Calculated properties

| formula | space group | system | theory | remark | E_vac − EF [eV] |
|---|---|---|---|---|---|
| (100) Ba1 Pt2 Zn2 surface | I4/mmm, tetragonal | 8.6 Å thick layer | AM05 | - | 2.68 |
| Pd1 S2 Se4 V2 | C2/m, monoclinic | nanosheet, 2 monolayers | optPBE-vdW | - | 5.51 |
| (001) Pt3 Ti2 surface | Cmcm, orthorhombic | 9.2 Å thick layer | r2SCAN | - | 4.55 |
| (101) Au1 In4 Rh1 surface | P4/mmm, tetragonal | 3.7 Å thick layer | BLYP | - | 3.40 |
| (010) Al1 Co6 Ga5 surface | Cmmm, orthorhombic | 18.1 Å thick layer | HSE06 | - | 4.79 |
| Sc4RhAu2Ag | R-3m | (11-20) surface, 7.1 Å film | r2SCAN | - | 3.57 |
| (11-20) Al3 Pt1 Ru4 Ti2 surface | R3m, rhombohedral | 8.5 Å thick layer | r2SCAN | - | 4.67 |
| (100) Al1 Ni1 W1 surface | Cmmm, orthorhombic | 8.1 Å thick layer | r2SCAN | - | 4.51 |
| (100) Ce1 Ni2 Si2 surface | I4/mmm, tetragonal | 8.0 Å thick layer | r2SCAN | doubtful | 3.87 |
| Co2 Ni1 W1 | - | (100) slab, thickness ≈ 9 Å, indexed as {110} in the underlying tetragonal cell, Pt substituted for the outermost Co | PBEsol | - | 5.37 |
| Sc3Ir2Co | P-3m1 | (10-10) surface, 7.7 Å film | PBEsol | - | 3.47 |
| (100) Al2 Ca1 Cu2 surface | I4/mmm, tetragonal | 6.2 Å thick layer | HSE06 | - | 3.68 |